{"compound": "CaLaRhCo", "space_group": "Amm2", "method": "PBEsol", "magnetic moment [μB per atom]": 0.18}
{"compound": "Cs4BiAsSb4", "space_group": "Fmm2", "system": "on the lattice of Fr4BiAsSb4", "method": "PBEsol", "remark": "without LO-TO splitting", "highest Γ-point phonon frequency [cm⁻¹]": 230}
{"compound": "InGa7Se6S2", "space_group": "P3m1, No. 156", "system": "under uniaxial strain of +2% in the [11-20] direction", "method": "r2SCAN+D3(BJ)", "E_strained − E_unstrained [meV per atom]": 2.687, "longitudinal stress in uniaxial tension (+) or compression (−) [GPa]": 1.727}
{"compound": "HfS3", "space_group": "P21/m", "system": "+4.5% uniaxial strain along [010], other dimensions held", "method": "SOGGA11-X", "theoretical energy band gap [eV]": 3.94, "measured": "unstrained HfS3 (ZrSe3 type, P21/m): optical gap 1.95 eV (diffuse reflectance spectroscopy)"}